Simulation summary

Within DFT (PBEsol), cubic perovskite CsSnBr3 is found to have a cell volume per atom of 38.6 A^3/atom. Within DFT (PBEsol), T′-La2CuO4 (I4/mmm) is found to have a density of 6.867 g/cm^3, a mean nearest-neighbor separation of 2.194 angstrom, an a of 3.962 angstrom, a unit cell dimension c of 12.49 angstrom and an average distance from the La site to its 4 nearest neighbors of 2.354 angstrom. Experimentally, it has a = 3.77, c = 13.25 Å (K2NiF4 type). Experimentally, La2CuO4 (Cmce) has a density of 7.03 g/cm³ (single crystal, annealed in N2). A 2D form of SnS (isotropic in-plane strain of +1.5%) was studied in DFT (PBEsol), where its harmonic average of the effective mass of holes over crystal directions equals 0.180 m₀, its strain-induced change in total energy equals 2.530 meV/atom and its avg. in-plane σ2D (tension > 0) equals 0.777 N/m. hexagonal GaP (ε_biax = +1.6% in the (10-10) plane, all other strains zero) was studied in DFT (LDA), where its conduction-band effective mass equals 0.11 m₀. In experiments on unstrained GaP (F-43m), the electron mass is 0.35 m_e (298 K).